Cd3Zn2Se2Te3 (R3m, rhombohedral), +4.5% shear, axes [1-100] and [0001] by GGA-PBEsol => direction-averaged hole mass mh (harmonic mean) 0.170 mₑ, strain energy 2.787 meV atom⁻¹, tangential stress 0.670 GPa